Simulation summary

With r²SCAN on HSE06 geometries, we obtain for an O–F defect pair (O$_{C}$–F$_{i}$) in 4H-silicon carbide (4H polytype, charge 0, spin 1/2, on the quasi-cubic site of C, about Cs symmetry, nucleus: C with 4 Si at 1.87 to 1.89 Å, 4.46 Å from the atom with the most spin, mean of 2 alike) (remark: in a test radical the isotropic part was over 25% off the all-electron value) an isotropic ¹³C hyperfine coupling a of 33.6 MHz and an axial ¹³C hyperfine coupling b (A∥ = a + 2b) of 1.05 MHz.